crystal & symmetry & method & result \\
\hline
BaPtGe2Si & I4mm & DFT (r2SCAN) & barium 5d density of states at the Fermi energy per eV per barium atom 0.20; platinum 5d density of states at the Fermi energy per eV per platinum atom 0.23; germanium 4s density of states at the Fermi energy per eV per germanium atom 0.048; germanium 4p density of states at the Fermi energy per eV per germanium atom 0.33; silicon 3p density of states at the Fermi energy per eV per silicon atom 0.29 \\
CsZnSbTe$_3$ & Cmcm, orthorhombic & r2SCAN+rVV10 & zinc 3d density of states at the Fermi energy per eV per zinc atom 0.001; antimony 5s density of states at the Fermi energy per eV per antimony atom 0.020; antimony 5p density of states at the Fermi energy per eV per antimony atom 0.060; tellurium 5s density of states at the Fermi energy per eV per tellurium atom 0.002; tellurium 5p density of states at the Fermi energy per eV per tellurium atom 0.029 \\
Ag$_2$CuSn & F-43m, cubic & DFT (r2SCAN) & silver 4d density of states at the Fermi energy per eV per silver atom 0.042; copper 3d density of states at the Fermi energy per eV per copper atom 0.068; tin 5s density of states at the Fermi energy per eV per tin atom 0.075; tin 5p density of states at the Fermi energy per eV per tin atom 0.43 \\
HgIn$_4$Te$_3$ & P2/c, monoclinic & r2SCAN+rVV10 & mercury 5d density of states at the Fermi energy per eV per mercury atom 0.011; indium 5s density of states at the Fermi energy per eV per indium atom 0.17; indium 5p density of states at the Fermi energy per eV per indium atom 0.20; tellurium 5s density of states at the Fermi energy per eV per tellurium atom 0.020; tellurium 5p density of states at the Fermi energy per eV per tellurium atom 0.25 \\
VNiIr & Cm, monoclinic & DFT (r2SCAN) & vanadium 3d density of states at the Fermi energy per eV per vanadium atom 1.10; nickel 3d density of states at the Fermi energy per eV per nickel atom 0.52; iridium 5d density of states at the Fermi energy per eV per iridium atom 0.36 \\
Tm$_5$Sb$_3$ & Pnma, orthorhombic & r2SCAN+rVV10 & thulium 5d density of states at the Fermi energy per eV per thulium atom 0.86; antimony 5s density of states at the Fermi energy per eV per antimony atom 0.007; antimony 5p density of states at the Fermi energy per eV per antimony atom 0.083 \\
La$_6$FeNiIn$_2$ & I4mm, tetragonal & DFT (r2SCAN) & lanthanum 5d density of states at the Fermi energy per eV per lanthanum atom 0.81; lanthanum 4f density of states at the Fermi energy per eV per lanthanum atom 0.13; iron 3d density of states at the Fermi energy per eV per iron atom 0.40; nickel 3d density of states at the Fermi energy per eV per nickel atom 0.20; indium 5s density of states at the Fermi energy per eV per indium atom 0.012; indium 5p density of states at the Fermi energy per eV per indium atom 1.27 \\
La2Au2Ge3 & Cmcm & DFT (r2SCAN) & lanthanum 5d density of states at the Fermi energy per eV per lanthanum atom 0.36; lanthanum 4f density of states at the Fermi energy per eV per lanthanum atom 0.083; gold 5d density of states at the Fermi energy per eV per gold atom 0.059; germanium 4s density of states at the Fermi energy per eV per germanium atom 0.029; germanium 4p density of states at the Fermi energy per eV per germanium atom 0.16 \\
Sr2Pd2Cu & C2/c & DFT (r2SCAN) & strontium 4d density of states at the Fermi energy per eV per strontium atom 0.32; palladium 4d density of states at the Fermi energy per eV per palladium atom 0.095; copper 3d density of states at the Fermi energy per eV per copper atom 0.074 \\
Ba$_4$Sn$_9$Bi$_3$ & P6$_3$/mmc, hexagonal & DFT (r2SCAN) & barium 5d density of states at the Fermi energy per eV per barium atom 0.31; tin 5s density of states at the Fermi energy per eV per tin atom 0.048; tin 5p density of states at the Fermi energy per eV per tin atom 0.40; bismuth 6s density of states at the Fermi energy per eV per bismuth atom 0.038; bismuth 6p density of states at the Fermi energy per eV per bismuth atom 0.47 \\
Mg$_4$TiRh$_5$ & P4/mmm, tetragonal & DFT (r2SCAN) & titanium 3d density of states at the Fermi energy per eV per titanium atom 0.37; rhodium 4d density of states at the Fermi energy per eV per rhodium atom 0.47 \\
SrFe$_2$IrO$_6$(O$_2$) & P-1, triclinic & r2SCAN+U & strontium 4d density of states at the Fermi energy per eV per strontium atom 0.008; iron 3d density of states at the Fermi energy per eV per iron atom 0.009; iridium 5d density of states at the Fermi energy per eV per iridium atom 0.29; oxygen 2p density of states at the Fermi energy per eV per oxygen atom 0.056 \\
MoFe2B4 & Immm & DFT (r2SCAN) & molybdenum 4d density of states at the Fermi energy per eV per molybdenum atom 0.53; iron 3d density of states at the Fermi energy per eV per iron atom 0.67; boron 2p density of states at the Fermi energy per eV per boron atom 0.056 \\
MgHf4N5 & I4/m & DFT (r2SCAN) & hafnium 5d density of states at the Fermi energy per eV per hafnium atom 0.36; nitrogen 2p density of states at the Fermi energy per eV per nitrogen atom 0.071 \\
VRu$_2$Rh$_8$ & C2/m, monoclinic & DFT (r2SCAN) & vanadium 3d density of states at the Fermi energy per eV per vanadium atom 1.01; ruthenium 4d density of states at the Fermi energy per eV per ruthenium atom 1.31; rhodium 4d density of states at the Fermi energy per eV per rhodium atom 0.87 \\
Ba3CrN3 & P63/m & DFT (r2SCAN) & barium 5d density of states at the Fermi energy per eV per barium atom 0.18; chromium 3d density of states at the Fermi energy per eV per chromium atom 0.065; nitrogen 2p density of states at the Fermi energy per eV per nitrogen atom 0.010 \\
CaAu$_2$InGa & P4/nmm, tetragonal & DFT (r2SCAN) & calcium 3d density of states at the Fermi energy per eV per calcium atom 0.39; gold 5d density of states at the Fermi energy per eV per gold atom 0.087; indium 5s density of states at the Fermi energy per eV per indium atom 0.055; indium 5p density of states at the Fermi energy per eV per indium atom 0.67; gallium 4s density of states at the Fermi energy per eV per gallium atom 0.047; gallium 4p density of states at the Fermi energy per eV per gallium atom 0.41 \\
RbMnNpS$_4$ & P2$_1$/m, monoclinic & r2SCAN+rVV10 & manganese 3d density of states at the Fermi energy per eV per manganese atom 0.14; neptunium 6d density of states at the Fermi energy per eV per neptunium atom 0.035; neptunium 5f density of states at the Fermi energy per eV per neptunium atom 0.35; sulfur 3p density of states at the Fermi energy per eV per sulfur atom 0.091 \\
Ni5GeSb & P4/mmm & DFT (r2SCAN) & nickel 3d density of states at the Fermi energy per eV per nickel atom 0.49; germanium 4s density of states at the Fermi energy per eV per germanium atom 0.050; germanium 4p density of states at the Fermi energy per eV per germanium atom 0.12; antimony 5s density of states at the Fermi energy per eV per antimony atom 0.024; antimony 5p density of states at the Fermi energy per eV per antimony atom 0.47 \\
Sr$_2$Au$_4$InGa$_3$ & P-4m2, tetragonal & DFT (r2SCAN) & strontium 4d density of states at the Fermi energy per eV per strontium atom 0.48; gold 5d density of states at the Fermi energy per eV per gold atom 0.097; indium 5s density of states at the Fermi energy per eV per indium atom 0.049; indium 5p density of states at the Fermi energy per eV per indium atom 0.46; gallium 4s density of states at the Fermi energy per eV per gallium atom 0.054; gallium 4p density of states at the Fermi energy per eV per gallium atom 0.55 \\
Ni$_5$PtZn$_2$ & Cmmm, orthorhombic & DFT (r2SCAN) & nickel 3d density of states at the Fermi energy per eV per nickel atom 0.71; platinum 5d density of states at the Fermi energy per eV per platinum atom 0.32; zinc 3d density of states at the Fermi energy per eV per zinc atom 0.021 \\
Ba$_2$BiRhO$_6$ & Fm-3m, cubic & DFT (r2SCAN) & barium 5d density of states at the Fermi energy per eV per barium atom 0.089; bismuth 6s density of states at the Fermi energy per eV per bismuth atom 0.099; bismuth 6p density of states at the Fermi energy per eV per bismuth atom 0.044; rhodium 4d density of states at the Fermi energy per eV per rhodium atom 2.69; oxygen 2p density of states at the Fermi energy per eV per oxygen atom 0.39 \\
Zr$_4$AuGa$_3$ & Pmm2, orthorhombic & DFT (r2SCAN) & zirconium 4d density of states at the Fermi energy per eV per zirconium atom 1.25; gold 5d density of states at the Fermi energy per eV per gold atom 0.22; gallium 4s density of states at the Fermi energy per eV per gallium atom 0.010; gallium 4p density of states at the Fermi energy per eV per gallium atom 0.23 \\
La$_2$Sb & I4/mmm, tetragonal & r2SCAN+rVV10 & lanthanum 5d density of states at the Fermi energy per eV per lanthanum atom 1.10; lanthanum 4f density of states at the Fermi energy per eV per lanthanum atom 0.096; antimony 5s density of states at the Fermi energy per eV per antimony atom 0.008; antimony 5p density of states at the Fermi energy per eV per antimony atom 0.083 \\
Sc$_4$PdPt$_2$Zn & R-3m, rhombohedral & DFT (r2SCAN) & scandium 3d density of states at the Fermi energy per eV per scandium atom 0.65; palladium 4d density of states at the Fermi energy per eV per palladium atom 0.30; platinum 5d density of states at the Fermi energy per eV per platinum atom 0.24; zinc 3d density of states at the Fermi energy per eV per zinc atom 0.010 \\
Pd3Ge & Pnma & DFT (r2SCAN) & palladium 4d density of states at the Fermi energy per eV per palladium atom 0.14; germanium 4s density of states at the Fermi energy per eV per germanium atom 0.048; germanium 4p density of states at the Fermi energy per eV per germanium atom 0.18 \\
Cu$_2$MnTi$_3$Se$_8$ & R-3m, rhombohedral & DFT (r2SCAN) & copper 3d density of states at the Fermi energy per eV per copper atom 0.10; manganese 3d density of states at the Fermi energy per eV per manganese atom 0.22; titanium 3d density of states at the Fermi energy per eV per titanium atom 0.74; selenium 4p density of states at the Fermi energy per eV per selenium atom 0.13 \\
La$_3$NiRh$_2$InSn$_2$ & Amm2, orthorhombic & DFT (r2SCAN) & lanthanum 5d density of states at the Fermi energy per eV per lanthanum atom 0.73; lanthanum 4f density of states at the Fermi energy per eV per lanthanum atom 0.099; nickel 3d density of states at the Fermi energy per eV per nickel atom 0.64; rhodium 4d density of states at the Fermi energy per eV per rhodium atom 0.46; indium 5s density of states at the Fermi energy per eV per indium atom 0.035; indium 5p density of states at the Fermi energy per eV per indium atom 0.69 \\
CaLaSn$_4$ & Cmcm, orthorhombic & DFT (r2SCAN) & calcium 3d density of states at the Fermi energy per eV per calcium atom 0.40; lanthanum 5d density of states at the Fermi energy per eV per lanthanum atom 0.39; lanthanum 4f density of states at the Fermi energy per eV per lanthanum atom 0.18; tin 5s density of states at the Fermi energy per eV per tin atom 0.071; tin 5p density of states at the Fermi energy per eV per tin atom 0.41 \\
MoFe$_2$Ni$_9$ & P4/mmm, tetragonal & DFT (r2SCAN) & molybdenum 4d density of states at the Fermi energy per eV per molybdenum atom 1.22; iron 3d density of states at the Fermi energy per eV per iron atom 0.27; nickel 3d density of states at the Fermi energy per eV per nickel atom 0.58 \\
La$_2$Au$_4$Ga$_3$Sn & P-4m2, tetragonal & DFT (r2SCAN) & lanthanum 5d density of states at the Fermi energy per eV per lanthanum atom 0.82; lanthanum 4f density of states at the Fermi energy per eV per lanthanum atom 0.11; gold 5d density of states at the Fermi energy per eV per gold atom 0.11; gallium 4s density of states at the Fermi energy per eV per gallium atom 0.063; gallium 4p density of states at the Fermi energy per eV per gallium atom 0.45; tin 5s density of states at the Fermi energy per eV per tin atom 0.057 \\
YZrSi2 & Pmc21 & DFT (r2SCAN) & yttrium 4d density of states at the Fermi energy per eV per yttrium atom 0.51; zirconium 4d density of states at the Fermi energy per eV per zirconium atom 0.81; silicon 3p density of states at the Fermi energy per eV per silicon atom 0.095 \\